DFT results

- diamond-cubic Ge (Fd-3m), Al on Ge's site next to S on Ge's site, at the measured lattice, charge 0, spin 1/2, about C3v symmetry, nucleus: Ge with 4 Ge at 2.45 Å, 6.1 Å from the atom with the most spin, mean of 6 alike: HSE06 (remark: the cell is far too small for this state; sensitive to the k-mesh; the isotropic part lacks core polarization) isotropic hyperfine coupling A_iso of the ⁷³Ge nucleus -16.7 MHz, ⁷³Ge dipolar hyperfine constant T (A∥ = a_iso + 2T) -0.43 MHz
- α-quartz GeO2 (P3121), Mg_Ge defect, charge -1, spin 1/2, about C2 symmetry, nucleus: Ge with 4 O at 1.74 to 1.76 Å, 1.74 Å from the atom with the most spin, mean of 2 alike: HSE06 (remark: the isotropic part lacks core polarization) isotropic hyperfine coupling A_iso of the ⁷³Ge nucleus 15.2 MHz, ⁷³Ge dipolar hyperfine constant T (A∥ = a_iso + 2T) -0.23 MHz